First-principles data

Q: What does PET-OMat-S (machine-learned potential) give for Hf4ZrRh (P4/mmm)?
A: The formation energy is -0.3 eV per atom.

Q: What does r2SCAN give for a platinum-on-nickel substitution (site 1 of 3) in Zr8Ni3Au (C222) (site fraction 1/9)?
A: The density of states within about 0.4 eV of the Fermi level is 1.102 states/eV per atom.

Q: What does r²SCAN-L give for Y substituting for La in La2RuNi3 (R-3m) (1 in 8)?
A: The density of states within about 0.4 eV of the Fermi level is 0.819 states/eV per atom.

Q: What does HSE06 give for a neutral phosphorus interstitial in InGaAlP3 (P1) (supercell of 24 atoms)?
A: The computed widest gap near the Fermi level is 0.811 eV and the computed gap between filled and empty levels is 0.000 eV.